First-principles data

Q: What does PBE0-D3(BJ) give for the gas-phase reaction Ru(MeCp)2 → Ru(MeCp) + MeCp (remark: not checked against measurements)?
A: The reaction enthalpy at 298 K is 565.5 kJ/mol and the reaction entropy at 298 K and 1 bar is 232 J/(mol K).

Q: What does r²SCAN+rVV10 give for the reaction SiH3(NiPr2) → SiH3* + NiPr2* (dissociative adsorption) on unpassivated Ru(0001) surface (1.01 nm² cell) (remark: not checked against measurements; other bonds change too)?
A: The reaction energy (from the separated reactants to the product) is -3.17 eV.